DFT results

Formula; Symmetry; Theory; Average of the 6 shortest interatomic distances from the P site [Å]
Nb2TaP3; P2/m; r2SCAN; 2.543